Calculations on gaseous (CF3)2CO (name: hexafluoroacetone) with binary-encounter-Bethe (BEB) theory on G0W0 levels//ωB97X-D3(BJ) (remark: not checked against measurements) yield a total electron-impact ionization cross section at 15 eV of 0.137 Å², a total electron-impact ionization cross section at 20 eV of 1.26 Å², a total electron-impact ionization cross section at 30 eV of 4.84 Å², a total electron-impact ionization cross section at 50 eV of 9.25 Å², a total electron-impact ionization cross section at 70 eV of 11.2 Å² and a total electron-impact ionization cross section at 100 eV of 12.3 Å².

Calculations on gaseous SiH2FCl (name: chlorofluorosilane) with binary-encounter-Bethe (BEB) theory on G0W0 levels//ωB97X-D3(BJ) (remark: not checked against measurements) yield a total electron-impact ionization cross section at 15 eV of 0.588 Å², a total electron-impact ionization cross section at 20 eV of 2.23 Å², a total electron-impact ionization cross section at 30 eV of 4.85 Å², a total electron-impact ionization cross section at 50 eV of 7.08 Å², a total electron-impact ionization cross section at 70 eV of 7.64 Å² and a total electron-impact ionization cross section at 100 eV of 7.54 Å².